Calculated properties

Compound; Symmetry; Theory; Maximum phonon frequency at Γ (simulation cell) [1/cm]
ZrIr2Fe; P4/mmm; PET-OMat-S (machine-learned potential); 237.9